DFT results

Ni2Si, (100)-oriented slab, thickness of about 8 Å, with substitution of the outermost Ni by Co by DFT (LDA) → electronic DOS in a window of about ±0.2 eV centered on the Fermi energy 0.584 states/eV per atom, near-EF spin polarization -10.01 %, maximum local spin moment 0.271 μB
Sr4Au2N [I4/mmm], (100) surface, 12.6 Å film by HISS → electronic DOS in a window of about ±0.2 eV centered on the Fermi energy 0.422 states/eV per atom